Computed values

* W5Cu (#65): OFR2 DOS near EF (about ±0.4 eV) 0.839 states/eV per atom
* Nb10CoRh (C2/m), +3% biaxial strain in the (100) plane: DFT (PBEsol) maximum distance from Co to its first-shell neighbors 2.803 angstrom, lattice strain perpendicular to the (100) planes -3.045 %
* Y2SiS (#166): HSE06 hybrid DFT compression modulus 73 GPa
* TaP4 (C2/c): HSE06 hybrid DFT calculated band gap 0.0 eV
* BaSn2O3 (#15): DFT (PBEsol) shear sound speed (polycrystalline) 1.778 km/s, elastic Debye temperature θD 217.2 K
* V3Mo5 (P4/mmm), -1.5% biaxial strain in the (001) plane, other dimensions held: r2SCAN meta-GGA softest optical mode frequency at q = 0 (negative if unstable) 72.32 1/cm
* BaPb3S4 (#65), uniaxially strained by +1.6% along [010]: DSH calculated band gap 1.5 eV
* Sr2Mg3O5 (#71): r2SCAN meta-GGA elastic Debye temperature θD 568.4 K
* WMo2 (#69): PET-OMAD-S (machine-learned potential) (remark: without LO-TO splitting) top zone-centre optical mode 236 1/cm
* CaLuS2 (#123): PET-MAD-S 1.6 (machine-learned potential) formation enthalpy -2.2 eV atom⁻¹
* Y3Ni2Au (#123): DFT (PBEsol) DOS near EF (about ±0.2 eV) 0.733 states/eV per atom
* RhAs2 (#14): r2SCAN meta-GGA calculated band gap 0.4 eV; vs lab value: optical gap = 1.15 eV (300 K, direct)
* In3Al2N3As2 (R3m): PET-OMat-S (machine-learned potential) G_VRH 26.61 GPa, Young's modulus E in the Hill approximation 72.08 GPa, elastic stiffness constant C11 108.5 GPa, elastic stiffness constant C12 59.80 GPa, elastic stiffness constant C13 63.48 GPa, elastic stiffness constant C33 169.5 GPa
* Th2NAsO (#156), biaxially strained by +0.5% in the (0001) plane: DFT (PBEsol) V/N 19 Å³/atom
* RbK3N4F2 (#8), pressurized to 15 GPa: r2SCAN meta-GGA lattice constant a 14.12 angstrom, b lattice parameter 3.085 angstrom, unit-cell edge length c 6.582 angstrom, ρ_calc 3.480 g/cm³, average nearest-neighbor distance 1.950 angstrom, shortest Rb–X distance (X in the first shell) 2.580 angstrom
* AgCuAl2 (#186): DFT (PBEsol) softest optical mode frequency at q = 0 (negative if unstable) 24.60 1/cm
* TaRuPt4 (#216), in the TaRuNi4 lattice: HSE06 hybrid DFT (remark: without LO-TO splitting) top zone-centre optical mode 517 1/cm
* Nb4Li3 (#191): r2SCAN+rVV10 (remark: doubtful: it includes the strain energy of another functional's geometry) formation enthalpy 0.5 eV atom⁻¹
* TiTaRu2 (Cmcm): DFT (PBEsol) V/N 15 Å³/atom
* Sc2Te3 (R-3c): DFT (PBEsol) G_VRH 24.60 GPa, Young's modulus E in the Hill approximation 63.75 GPa, elastic stiffness constant C11 76.52 GPa, elastic stiffness constant C12 33.00 GPa, elastic stiffness constant C13 41.25 GPa, elastic stiffness constant C33 87.36 GPa
* Ga3AlN3Sb (#156): r2SCAN meta-GGA V/N 15 Å³/atom
* Sr2GeO4 (#40): r2SCAN meta-GGA (remark: without LO-TO splitting) top zone-centre optical mode 748 1/cm
* B3AlP2Sb2 (#156): MACE-MPA-0 (machine-learned potential) (remark: doubtful: it relaxed to a cell whose proportions differ from the given one's by over 8%) elastic stiffness constant C44 29.87 GPa, Poisson's ratio (Voigt–Reuss–Hill average) 0.338, vL (polycrystal) 5.690 km/s, shear sound speed (polycrystalline) 2.813 km/s, elastic Debye temperature θD 369.2 K
* KNa2CdH5 (#71), in the KNa2MgH5 lattice: HSE06 hybrid DFT calculated smallest valence-to-conduction band gap at the same k-point 3.022 eV